Calculated properties

I-adsorbed InP(110) (θ = 1.4 I/nm², initially adsorbate-free surface), reaction 1/2 I2(g) → I(surface), 1.47 nm² supercell by rev-vdW-DF2//r²SCAN+rVV10 (remark: r2SCAN+rVV10 missed its lab check on metals) -> ΔEr averaged over coverage from 0 to this value -1.09 eV
initially bare Rh(100), after adsorbing 7.0 S per nm², reaction H2S(g) → S(surface) + H2(g), 1.15 nm² cell by RPBE//r²SCAN+rVV10 (remark: r2SCAN+rVV10 missed its lab check; its electronic state is in doubt; r2SCAN+rVV10's magnetism here may be an artefact) -> ΔEr averaged over coverage from 0 to this value -2.15 eV
S-covered W(110) at a coverage of 7.1 S atoms/nm², starting from the clean surface, reaction 1/2 S2(g) → S(surface), 0.85 nm² supercell by r²SCAN+rVV10 (remark: this method missed its lab check) -> ΔEr averaged over coverage from 0 to this value -3.90 eV, mean differential reaction energy over the coverage step from 4.7 per nm² to this coverage -3.56 eV
F-covered Ag(100) at a coverage of 0.8 F atoms/nm², starting from the clean surface, reaction F(g) → F(surface), 1.33 nm² supercell by rev-vdW-DF2//r²SCAN+rVV10 (remark: r2SCAN+rVV10 missed its lab check) -> ΔEr averaged over coverage from 0 to this value -3.84 eV
Cl-covered Au(100) at a coverage of 0.7 Cl atoms/nm², starting from the clean surface, reaction 1/2 Cl2(g) → Cl(surface), 1.34 nm² supercell by r²SCAN+rVV10 (remark: this method missed its lab check) -> ΔEr averaged over coverage from 0 to this value -1.57 eV
Ge(100)-(2×1), with one Cl on each dimer atom, after adsorbing 12.5 O per nm², reaction H2O(g) → O(surface) + H2(g), 1.28 nm² cell by HSE06//r²SCAN+rVV10 (remark: r2SCAN+rVV10 missed its lab check on metals; a rebuilt layer, which a real surface needn't reach) -> ΔEr averaged over coverage from 0 to this value 0.23 eV
GaN(0001) (initially 0.75 ML NH2 + 0.25 ML NH3 filling the Ga top sites) with 2.9 Cl atoms per nm² in place of NH2, reaction NH2(surface) + 1/2 Cl2(g) → Cl(surface) + 1/2 N2(g) + H2(g), 1.05 nm² supercell by HSE06//r²SCAN+rVV10 (remark: not checked against measurements; the polar slab has an unscreened field) -> ΔEr averaged over coverage from 0 to this value -1.01 eV
initially bare ZrN(100), after adsorbing 7.2 H per nm², reaction 1/2 H2(g) → H(surface), 0.84 nm² cell by rev-vdW-DF2//r²SCAN+rVV10 (remark: not checked against measurements; a rebuilt layer, which a real surface needn't reach) -> ΔEr averaged over coverage from 0 to this value 0.02 eV, mean differential reaction energy over the coverage step from 4.8 per nm² to this coverage 0.04 eV